Crystal	Space group	System	Method	Remark	Result	experiment
tetragonal MgVCo$_2$(110) surface	P4/mmm	6.1 Å thick film	DFT-PBEsol	-	DOS within ~0.2 eV of E$_F$ 0.958 states/eV per atom; spin polarization near the Fermi level 6.12 %; maximum spin magnetic moment on a single atom 0.381 μB	-
wurtzstannite Cu$_2$ZnSiSe$_4$	-	In at the Cu position (In$_\text{Cu}$), 1 of 8 replaced	HISS	-	calculated width of the largest electronic gap close to E$_F$ 1.536 eV; calculated HOMO-LUMO gap 1.536 eV	undoped Cu2ZnSiSe4 (wurtz-stannite, Pmn21): band gap = 2.2 eV (indirect, E parallel to c, extrapolated to 0 K)
tetragonal MgNi$_2$P$_2$(100) surface	I4/mmm	7.6 Å thick film	DFT (LDA)	-	DOS within ~0.2 eV of E$_F$ 0.467 states/eV per atom	-
CdHgSeTe	R3m	(11-20) surface, 8.9 Å film	HSEsol	-	calculated direct band gap 1.525 eV	-
hexagonal Hf$_4$GePN$_2$(11$\bar{2}$0) surface	P$\bar{6}$m2	8.2 Å thick film	v2-sregTM	-	calculated VBM–CBM gap 0.00 eV	-
trigonal SrBiAsS$_6$	P312	-	PET-OMAD-S (machine-learned potential)	-	formation energy -0.32 eV atom⁻¹	-
rhombohedral Yb$_3$Pd$_4$	R$\bar{3}$	Ca at the Yb position (Ca$_\text{Yb}$), 1 of 12 replaced	DFT-r2SCAN	doubtful	DOS within ~0.4 eV of E$_F$ 6.380 states/eV per atom	-
AgHg2AlTe4	I-42m	-	DFT (LDA)	-	compression modulus 54 GPa	-